DFT results

Within rev-vdW-DF2, CHC* dissociation into CH* and C* on Mo(110) with 6.2 preadsorbed O atoms per nm² (in-plane cell area 1.12 nm²) (remark: this method missed its lab check on clean surfaces' barriers; the layer rearranges into a higher form than its reference, and a lower one may exist) is found to have a reverse activation barrier from the separately adsorbed products of 1.68 eV.